YAs2P3 in P-1; DFT (r2SCAN); density ρ: 4.22 g/cc; atomization energy per atom: 3.95 eV atom⁻¹
triclinic magnesium pyroborate; DFT (r2SCAN); density ρ: 2.92 g/cc; ΔE vs. competing phases: -17 meV atom⁻¹; atomization energy per atom: 6.18 eV atom⁻¹ [lab value: density = 2.92 g/cm³ (triclinic)]
Hg3V2O8 in P-1; r²SCAN+rVV10; density ρ: 7.83 g/cc; atomization energy per atom: 4.26 eV atom⁻¹
Rb2WMo2O10 in P212121; DFT (r2SCAN); density ρ: 4.90 g/cc; ΔE vs. competing phases: 18 meV atom⁻¹; atomization energy per atom: 5.53 eV atom⁻¹
LaYCd4 in Pmmm; DFT (r2SCAN); density ρ: 7.35 g/cc; D(EF): 0.75 per eV per atom
Th2N2Te in I4/mmm; DFT (r2SCAN); density ρ: 9.28 g/cc; ΔE vs. competing phases: -368 meV atom⁻¹; atomization energy per atom: 6.83 eV atom⁻¹ [lab value: density = 9.44 g/cm³ (U2N2Sb type, X-ray density, X-ray diffraction)]
YCdAl2 in P4/mmm; DFT (r2SCAN); density ρ: 5.13 g/cc; ΔE vs. competing phases: 74 meV atom⁻¹; atomization energy per atom: 3.46 eV atom⁻¹; D(EF): 0.29 per eV per atom
Mg2PdH2 in I4/mmm; DFT (r2SCAN); density ρ: 4.55 g/cc; ΔE vs. competing phases: 133 meV atom⁻¹; atomization energy per atom: 2.75 eV atom⁻¹; D(EF): 0.08 per eV per atom